Computed values

| compound | space group | system | theory | remark | result |
|---|---|---|---|---|---|
| FeHgO | C2/m | spins alternating (010) planes | r²SCAN-L | - | maximum local spin moment 2.893 μ_B |
| orthorhombic BiCu2YO2Se2 | Cmm2, No. 35 | Cmm2 order | r2SCAN meta-GGA | - | calculated bandgap 1.38 eV |
| Si5Ge4Sn | Imm2 | - | evGW0@r²SCAN | - | calculated bandgap 0.60 eV |
| tetragonal AlFe4 | I4/m, No. 87 | - | WC | - | net magnetization 1.64 μB/atom |
| orthorhombic Pd5Fe3 | Cmmm, No. 65 | spins alternating (100) planes | GGA-PBEsol | - | density of states within about 0.4 eV of the Fermi energy 0.909 states/eV per atom; maximum local spin moment 3.172 μ_B; E − E_FM (reference started ferromagnetic) 23.01 meV per Fe atom |
| PbSn2ZnTe4 | P4mm | - | r2SCAN meta-GGA | - | cell volume per atom 31.3 Å^3/atom |
| orthorhombic SnCa2O4 | Pnma, No. 62 | - | mBEEF | doubtful: it includes the strain energy of another functional's geometry | formation energy -2.63 eV per atom |
| triclinic C14H16Cu2N8S4 | P-1, No. 2 | at 1.5 GPa | HLE16 | - | net magnetization 0.05 μB/atom |
| monoclinic Gd2BaSe3 | C2/m, No. 12 | -0.8% biaxial strain in the (100) plane | GGA-PBEsol | - | first-shell Ba bond distance (max.) 3.182 angstrom; out-of-plane strain normal to (100) 0.759 % |
| Ga5AlN3As3 | P3m1 | +2.4% biaxial strain in the (0001) plane | BEEF-vdW | - | density of states within about 0.4 eV of the Fermi energy 0.104 states/eV per atom |
| tetragonal CoPt4Fe5 | P4/mmm, No. 123 | - | GGA-PBEsol | - | net magnetization 1.72 μB/atom |
| tetragonal Cs2SeCl2Br4 | I4/mmm, No. 139 | - | r2SCAN meta-GGA | - | cell volume per atom 34.3 Å^3/atom |
| triclinic C14H10N4O4 | P-1, No. 2 | - | HSE06+D3 | - | calculated min. direct gap 4.285 eV |
| tetragonal ZnBaAsF | P4/nmm, No. 129 | - | PET-MAD-S 1.6 (machine-learned potential) | - | cell volume per atom 21.5 Å^3/atom |
| triclinic C4Br4S3 | P-1, No. 2 | - | rVV10 | - | polycrystalline shear modulus in the Voigt-Reuss-Hill approximation 6.16 GPa; E_VRH 16.27 GPa; Hill-averaged Poisson ratio 0.320 |
| trigonal PtNbHfS6 | P3m1, No. 156 | - | rev-vdW-DF2 | - | density of states within about 0.2 eV of the Fermi energy 0.290 states/eV per atom |
| orthorhombic PtCoRhTa | Pmmm, No. 47 | +0.5% uniaxial strain along [001] | DFT-LDA | - | net magnetization 0.06 μB/atom |
| cubic Ag3ZrS4 | P-43m, No. 215 | - | OFR2 | - | cell volume per atom 27.4 Å^3/atom |
| tetragonal ZnAg3Y4 | P4/mmm, No. 123 | +2% biaxial strain in the (001) plane | r2SCAN meta-GGA | - | cell volume per atom 24.0 Å^3/atom |
| rhombohedral Sr3Sb2O8 | R-3m, No. 166 | - | GW (G0W0 from PBE) | - | calculated min. direct gap 4.848 eV |
| tetragonal Cd4Au3 | I4/mmm, No. 139 | - | HSE12s | - | calculated bandgap 0.00 eV |
| tetragonal In5LiLa | P4/mmm, No. 123 | - | SevenNet-0 (machine-learned potential) | - | bulk modulus B 42 GPa |
| monoclinic Ge2H2Cl4 | P21/c, No. 14 | - | HSE06+D3(BJ) | - | calculated min. direct gap 5.429 eV |
| Rb2AuNiF6 | Fm-3m | - | LAK | - | net magnetization 0.10 μB/atom |
| PbHg4S5 | I-4m2 | - | r2SCAN meta-GGA | - | hole eff. mass (directional harmonic avg.) 0.215 m_e |
| tetragonal BiTaMg | P4/nmm, No. 129 | on the lattice of MgHfBi | PET-OMat-S (machine-learned potential) | - | elastic stiffness c44 17.09 GPa; Hill-averaged Poisson ratio 0.320; longitudinal acoustic velocity (polycrystalline average) 2.834 km s⁻¹; isotropic aggregate V_S 1.459 km s⁻¹; elastic-constant Debye temperature T_D 167.4 K |
| monoclinic C20H28F2O4 | P21/c, No. 14 | - | rVV10 | - | polycrystalline shear modulus in the Voigt-Reuss-Hill approximation 6.44 GPa; E_VRH 16.70 GPa; Hill-averaged Poisson ratio 0.297 |
| Hf4GaO8 | F-43m | -1.5% biaxial strain in the (001) plane | r2SCAN meta-GGA | - | density of states within about 0.4 eV of the Fermi energy 0.220 states/eV per atom; ΔE vs. the undeformed cell 2.674 meV atom⁻¹; average of the two in-plane principal stresses (tension taken as positive) -1.653 GPa |
| monoclinic SnCd2Se3S | Cm, No. 8 | - | HSE06 hybrid DFT | - | cell volume per atom 29.6 Å^3/atom |
| hexagonal Rh6LaGe4 | P-6m2, No. 187 | - | rMS-RPBEl | - | density of states within about 0.4 eV of the Fermi energy 0.406 states/eV per atom |
| hexagonal Cu2Y2Se | P-6m2, No. 187 | - | PET-OMat-S (machine-learned potential) | - | formation energy -0.84 eV per atom |
| rhombohedral ordered LuTe0.5S0.5 | R3m, No. 160 | - | GGA-PBEsol | - | bulk modulus B 90 GPa |